Al$_2$HfTa [P4/mmm]
functional: DFT (r2SCAN)
states at the Fermi level per eV per atom of its element (Hf 5d): 0.67
states at the Fermi level per eV per atom of its element (Ta 5d): 0.86
states at the Fermi level per eV per atom of its element (Al 3p): 0.16

As$_4$La$_2$MgRh$_3$ [P$\bar{4}$m2]
functional: DFT (r2SCAN)
states at the Fermi level per eV per atom of its element (La 5d): 0.30
states at the Fermi level per eV per atom of its element (La 4f): 0.080
states at the Fermi level per eV per atom of its element (Rh 4d): 0.52
states at the Fermi level per eV per atom of its element (As 4s): 0.048
states at the Fermi level per eV per atom of its element (As 4p): 0.24

RhAu2Zn8 [C2/m]
functional: DFT (r2SCAN)
states at the Fermi level per eV per atom of its element (Rh 4d): 0.46
states at the Fermi level per eV per atom of its element (Au 5d): 0.060
states at the Fermi level per eV per atom of its element (Zn 3d): 0.007

Au$_2$GaPd$_6$ [P4$_2$/mnm]
functional: DFT (r2SCAN)
states at the Fermi level per eV per atom of its element (Pd 4d): 0.44
states at the Fermi level per eV per atom of its element (Au 5d): 0.19
states at the Fermi level per eV per atom of its element (Ga 4s): 0.11
states at the Fermi level per eV per atom of its element (Ga 4p): 0.14